Computed values

At the ωB97M-V without VV10//ωB97X-D3(BJ) level, gaseous Mn(OH)(Me-amd) (name: (N,N'-dimethylacetamidinato)(hydroxo)manganese) shows a dipole moment of 3.80 D.
According to HSE06 + one-dimensional multiphonon theory, the Cu_Al defect in rhombohedral lanthanum aluminate (net spin 1 μB at charge +1 and 2 μB at charge 0) (remark: from an extrapolated curve; such values missed their lab check badly, and real capture can be far faster) has a direct multiphonon capture cross-section at 300 K (hole capture at charge 0) of 5.7e-17 cm², a direct multiphonon capture cross-section at 150 K (hole capture at charge 0) of 2.3e-17 cm², a direct multiphonon capture cross-section at 450 K (hole capture at charge 0) of 1.1e-16 cm², a direct multiphonon capture coefficient at 300 K (hole capture at charge 0) of 4.1e-10 cm³/s and an activation energy of the capture cross-section near 300 K (hole capture at charge 0) of 0.04 eV.
According to DFT (r2SCAN), the (Mg_Si–Ti_Si) defect complex in 4H-silicon carbide (on the quasi-cubic site of Si and the quasi-cubic site of Si, net spin 2 μB at charge 0 and 1 μB at charge -1) (remark: the spin is unsure) has a mass-weighted displacement ΔQ between the charge states (0/-1) of 0.59 amu^½ Å and a largest displacement of an atom between the charge states (0/-1) of 0.04 Å.
According to ωB97M-V/SMD//B3LYP-D4, the intermediate in the aqueous oxidation of the Si-H bond of Si(OSiH3)3-H (a cluster model of silicon's native oxide) by H2SO5 (3 further explicit waters, etchant at 1 mol/L, its parts already together, multistep oxidation; at this point: adduct) has a Si-H Wiberg bond order (bond to the leaving group) of 0.84, an intrinsic atomic orbital charge on the central Si of 1.63 e and an intrinsic atomic orbital charge on the leaving H of -0.20 e.
At the binary-encounter-Bethe (BEB) theory on G0W0 levels//ωB97X-D3(BJ) level, gaseous RuCl(CO)3 (name: tricarbonylchlororuthenium) (remark: not checked against measurements) shows a total electron-impact ionization cross section at 70 eV of 18.1 Å², a total electron-impact ionization cross section at 100 eV of 18.0 Å², a total electron-impact ionization cross section at 200 eV of 14.9 Å², a total electron-impact ionization cross section at 500 eV of 9.04 Å² and a total electron-impact ionization cross section at 1000 eV of 5.56 Å².
At the DFT (r2SCAN) level, the bcc Mo Σ13 (510)[001] symmetric tilt grain boundary containing Pt (substituting on the most open Mo site, one solute atom per 0.76 nm²) (remark: this method missed its lab check) shows a segregation energy from a substitutional site in bulk Mo (negative if bound) of -1.01 eV.
At the ωB97M-V//ωB97X-D3(BJ) level, the gas-phase dissociation ScCp2Br⁻ → ScCp2 + Br⁻ (remark: not checked against measurements) shows a dissociation energy at 0 K of 1.84 eV.
At the DD-PBE0 level, a single H substituting for one O in amorphous In–Sc oxide of composition In:Sc = 5:1 (Fermi level at the conduction band minimum, against ½O2 and ½H2) (remark: a learned potential made the glass; not checked against measurements; some of its traps are shallow in r2SCAN, and may ionise in a larger cell; at some sites another trap is over 1 eV lower) shows a standard deviation over sites of the formation energy (charge -1) of 0.56 eV.
At the rev-vdW-DF2 level, the elementary step CHCHO* + O* → CHCO* + OH* on Ir(100) (remark: a much lower path may exist) shows a C-H distance in the transition state (breaking bond) of 1.33 Å, a H-O distance in the transition state (forming bond) of 1.22 Å, a magnitude of the transition state's imaginary frequency (rigid slab) of 1111 cm-1, a net Bader charge on the adsorbate in the transition state of -0.78 e and a zero-point correction to the forward barrier of -0.19 eV.
At the harmonic transition-state theory on r2SCAN+rVV10//rev-vdW-DF2 level, the elementary step CH₂CHCH₂* + O* → CH₂CHCH* + OH* on Rh(100) (remark: the same calculation in rev-vdW-DF2 missed its lab check on barriers) shows a log10 of the forward rate constant in s⁻¹ (200 °C, per site at unit coverages) of 2.3, a log10 of the forward rate constant in s⁻¹ (300 °C, per site at unit coverages) of 4.0, a log10 of the forward rate constant in s⁻¹ (400 °C, per site at unit coverages) of 5.2 and a log10 of the backward rate constant in s⁻¹ (300 °C, per site at unit coverages) of 3.0.
At the r2SCAN+rVV10 level, a bilayer of MoSSe (Se-Mo-S from the bottom) on MoSSe (S-Mo-Se from the bottom) sliding from AbA BcB to AbA CaC stacking (under a vertical pressure of 8 GPa, sites lettered from the bottom, anions in capitals) (remark: not checked against measurements) shows a lattice constant (fixed at the lone layer's) of 3.236 Å, a magnitude of the electrostatic potential step across a lone MoSSe layer on this lattice of 0.741 V, a change in the electrostatic potential step (vacuum above minus below) of 211.2 mV, a switchable 2D polarization (half the magnitude of the change in the vertical dipole per area) of 0.935 pC/m, a sliding barrier of 56.45 meV per unit cell and a sliding barrier per area of 6.227 meV/Å².
According to HSE06 ΔSCF on r2SCAN geometries, the (Si_Hf–Vac_O) defect complex in hafnium silicate in I4₁/amd (charge -2, atom: Hf with 7 O at 2.03 to 2.34 Å, 2.2 Å from the defect) (remark: such values missed their lab check, which had only other elements; the frozen core may make Hf's shifts 10 to 20% too large) has a core-level Hf 4f binding-energy shift (relative to the perfect crystal) of -1.27 eV.
At the CCSD(T)//ωB97X-D3(BJ) level, gaseous ReI5 (name: rhenium pentaiodide) (remark: not checked against measurements; probably a little low, as the bonds to iodine come out too short) shows a vertical electron affinity of 3.16 eV.
At the RPBE//rev-vdW-DF2 level, CH₃CHNCH₃* on NiSi(010) (Ni/Si termination, cell with b < a < c) (remark: the same calculation in rev-vdW-DF2 missed its lab check on binding energies) shows a harmonic free energy of adsorption at 10 Pa (200 °C) of 0.38 eV, a harmonic free energy of adsorption at 10 Pa (300 °C) of 0.67 eV and a harmonic free energy of adsorption at 10 Pa (400 °C) of 0.96 eV.
At the BEEF-vdW on rev-vdW-DF2 geometries level, an ordered monolayer of the amine C12H27N (R-NH2 → RNH2*, R = dodecyl) on clean RuO₂(110) (3.4 molecules per nm², 2 per cell) (remark: not checked against measurements; r2SCAN+rVV10's magnetism here may be an artefact; without spin, though the layer may be magnetic) shows a reaction energy per molecule (from the uncoated surface and the gas, negative if favourable) of -2.11 eV.
At the hybrid DFT (HSE06) level, a vacant indium site near the boundary between the Al₂O₃ overlayer and arsenic-terminated In₀.₅Ga₀.₅As(001) (5.4 Å into the In0.5Ga0.5As from interface 2, the lower As-terminated (001) face of In0.5Ga0.5As against Al2O3, at a site bonded to 4 As) (remark: one site in one model) shows a net spin moment (charge state 0) of 1 μB, a shortest distance across the vacancy, As-As (charge state 0) of 3.47 Å and a largest Hirshfeld spin of one atom, on As (charge state 0) of 0.28 μB.
According to rev-vdW-DF2, H₂O on Hf/N-terminated HfN(100) has a shortest bond from adsorbate O to surface Hf of 2.36 Å and a O-H bond length within the adsorbate of 0.98 Å.
At the DFT (PBEsol) level, the band of the Mo-O stretch of O bonded to Mo (one mode per cell) at the reacting site before the step O-MoOCl3* + H → O-MoOCl2* + HCl (earlier: MoOCl4 binds at O-H and loses Cl as HCl) on α-cristobalite SiO2(101) with 4.9 single silanols per nm² (1.6 nm² cell) shows a mean length of the stretching bonds of 1.658 Å.
According to DD-r2SCAN, Cu on Ge's site in rutile GeO2 in P42/mnm (net spin 3 μB at charge 0 and 2 μB at charge -1) (remark: such values missed their lab check) has a vertical emission energy if radiative (electron capture at charge 0) of 2.71 eV and a vertical photoionization energy (hole release from charge 0) of 2.29 eV.
At the HSE06 on r2SCAN geometries level, a Ga atom (bonded to 4 O; 3.50 Å from the defect) at interstitial H (charge -1; as H on metal; nearest metals Ga at 1.7 Å, In at 1.9 Å, Ga at 3.1 Å, Ga at 3.2 Å and In at 3.2 Å) in amorphous indium gallium oxide with an atomic In:Ga ratio of 1:2 (remark: such values missed their lab check; a learned potential made the glass; usually not the lowest form at this charge; includes a lasting rearrangement of the glass) shows a quadrupole coupling C_Q of ⁷¹Ga of -11.6 MHz.
According to hybrid DFT (HSE06), an N vacancy near the interface of Si3N4 on GaN(1-100) (1.6 Å into the GaN from interface 2, at a site bonded to 4 Ga) (remark: one site in one model; a metastable level; not converged with the cell's size; this method missed its lab check) has a transition level above valence band of GaN (+3/+2) of 0.86 eV, a transition level below conduction band of GaN (+3/+2) of 2.35 eV, a transition level above valence band of amorphous Si3N4 (+3/+2) of -0.15 eV and a transition level below conduction band of amorphous Si3N4 (+3/+2) of 4.59 eV.
At the PBE0-D3(BJ)/SMD//B3LYP-D4 level, the oxidative attack of H₂O₂ together with HF on the Si–Si bond of the silicon model cluster SiH(SiH₃)(OH)-SiH₃ in water (3 further explicit waters, etchant at 1 mol/L, its parts already together, one-step oxidation) (remark: this method missed its lab check; the change with temperature is unreliable) shows a log10 of the Eyring rate per bond in s⁻¹ (80 °C, 1 mol/L of preassociated etchant) of -1.5.
According to r2SCAN on r2SCAN+rVV10 geometries, 2H-MoTe₂:Br (P63/mmc, 6.25% Te-site substitution, [Br] = 1.6×10²¹ cm⁻³) (bulk layered crystal, periodic array of neutral dopants, at the undoped r2SCAN+rVV10 lattice, site symmetry m, no spin-orbit coupling) (remark: not checked against measurements; another form is close in energy, and other methods may prefer it; its carriers are neither clearly free nor bound) has a theoretical mean energy of the majority-spin impurity band in the gap (above the valence band edge) of 0.55 eV, a theoretical bottom of the majority-spin impurity band in the gap (above the valence band edge) of 0.29 eV, a theoretical top of the majority-spin impurity band in the gap (above the valence band edge) of 0.74 eV, a filling of the majority-spin impurity band in the gap of 98 %, a share on Br of the majority-spin impurity band in the gap of 3 % and a share on Br's neighbors of the majority-spin impurity band in the gap of 72 %.
At the B3LYP-D4/C-PCM level, the first transition state in the aqueous oxidation of the Si-H bond of SiH2(OH)-H by HO2⁻ (3 further explicit waters, etchant at 1 mol/L, multistep oxidation; at this point: Si-O forms) shows a Si-H distance (bond to the leaving group) of 1.484 Å, a magnitude of the imaginary frequency of 88 cm-1, a Si-O distance (forming bond) of 2.478 Å and an angle between the forming bond and the bond to the leaving group of 75 degrees.